DFT results

When the surface step with line direction [010] on the (100) plane of iridium in #225 (unreconstructed, one layer high, from the vicinal (501) surface with terraces 9.6 Å wide) is calculated with RPBE on rescaled PBEsol geometries (remark: such dipoles came out smaller than the few measured ones), the step dipole moment per period (positive if it lowers the work function) is 0.276 D.

When the gas-phase reaction Al(CH3CH(CH2)CH3)F2 → Al(CH3)F2 + CH3CHCH2 is calculated with PBE0-D3(BJ) (remark: the same calculation in ωB97M-V missed its lab check), the reaction enthalpy at 298 K is 89.8 kJ/mol and the reaction entropy at 298 K and 1 bar is 185 J/(mol K).

When Bi single atom on free-standing 1H-phase MoS₂ monolayer with one Re dopant occupying one Mo site is calculated with r2SCAN+rVV10 (remark: not checked against measurements; assumes that the spin changes freely), the barrier to pass through the sheet from where it lands is 6.73 eV.

When the reaction cyclo[C(CH2CH3)CH2CH2CH2CH2]* → cyclo[C(CH2CH3)CH2CH2CH2CH]* + H* on Ni(111) is calculated with rev-vdW-DF2 (remark: this method missed its lab check), the activation barrier from the adsorbed reactant is 0.29 eV.

When Si-Si bond oxidation in an aqueous medium with HO₂⁻ as the oxidant (silicon represented by a Si(OH)₃-SiH₃ cluster) (no further explicit waters, etchant at 1 mol/L, multistep oxidation) is calculated with PBE0-D3(BJ)/SMD//B3LYP-D4 (remark: this method missed its lab check; the change with temperature is unreliable; with so few waters the separated reactants lie too high, so the etchant seems too reactive), the log10 of the Eyring rate per bond in s⁻¹ (80 °C, 1 mol/L of etchant) is 7.1.

We ran harmonic transition-state theory on optB88-vdW//rev-vdW-DF2 on the reaction CHCCH* → CHC* + CH* on W(110) (remark: the same calculation in rev-vdW-DF2 missed its lab check on barriers) and found that its log10 of the forward rate constant in s⁻¹ (200 °C) is 9.4, its log10 of the forward rate constant in s⁻¹ (300 °C) is 10.1, its log10 of the forward rate constant in s⁻¹ (400 °C) is 10.6 and its log10 of the backward rate constant in s⁻¹ (300 °C, per site at unit coverages) is -0.8.

We ran rev-vdW-DF2 on Ru(CO) on Ru(0001) with 9.8 preadsorbed O atoms per nm² (1.02 nm² cell) and found that its shortest bond from adsorbate Ru to surface Ru is 2.39 Å, its Ru-C bond length within the adsorbate is 1.92 Å and its C-O bond length within the adsorbate is 1.16 Å.

We ran RPBE on the Ru monomer on Cu(100) with a quarter of the first-layer atoms replaced by Al (remark: not checked against measurements; a lower route may have been missed; the added element's arrangement is assumed) and found that its hopping diffusion barrier in the easiest direction is 0.956 eV and its barrier for exchange with a surface atom is 0.672 eV.